Computed values

Compound  Symmetry  System  Method  Remark  E_surf [J/m^2]
In2MgP2 (10-10)  No. 194  6.8 Å film  r2SCAN meta-GGA  -  1.19
Cu2PdSc8 (110)  No. 12  13.4 Å film  HSE06 hybrid DFT  doubtful: it includes the strain energy of another functional's geometry  1.52
CuNi2Sb (110)  No. 225  8.3 Å film  r2SCAN+rVV10  -  1.31
cubic magnesium germanide (111)  -  14.7 Å film  r2SCAN meta-GGA  -  0.66
MgCa4 (110)  No. 87  6.8 Å film  MEAM (force field)  -  0.41
MnAg3S4  I-42m  (100) surface, 11.2 Å film  HSE06 hybrid DFT  doubtful: it includes the strain energy of another functional's geometry  0.31
hexagonal perovskite RbCoCl3  P63/mmc  (11-20) surface, 10.4 Å film  MACE-MPA-0 (machine-learned potential)  -  0.19
KGaPo2  I4/mcm  (101) surface, 8.2 Å film  HSE12  doubtful: it includes the strain energy of another functional's geometry  0.24